{"formula": "tetragonal Co3Fe", "sg": "I4/mmm", "xc": "DFT (PBEsol)", "lowest zone-centre optic mode frequency (negative when imaginary) [1/cm]": 203.3}
{"formula": "orthorhombic Pd2Ni3Co5", "sg": "Amm2", "xc": "SevenNet-0 (machine-learned potential)", "lowest zone-centre optic mode frequency (negative when imaginary) [1/cm]": 55.04}